Computed values

- 4H-silicon carbide, In_{Si} defect, 2b site, CN = 4 (C), d_avg = 1.89 Å: DFT-HSE06 d_NN(In–C) at q = 0 2.11 Å, Δr(In) from the lattice site, q = 0 0.02 Å, d_NN(In–C) at q = -1 2.12 Å, Δr(In) from the lattice site, q = -1 0.01 Å